First-principles data

Crystal & Symmetry & System & Theory & Remark & Result \\
\hline
monoclinic HfO$_2$ & - & defect pair of barium at the hafnium position and carbon at the oxygen position & hybrid DFT (HSE06) & the host may rearrange around Ba_Hf–C_O(+6); Ba_Hf–C_O(+6) may not be converged; shallow levels aren't counted & highest stable charge state 6 e \\
triclinic C$_{12}$H$_{11}$BrN$_2$O$_2$S & P$\bar{1}$ & - & r2SCAN+rVV10 shifted to the HSE06 gap & - & Abbe value 4.7 \\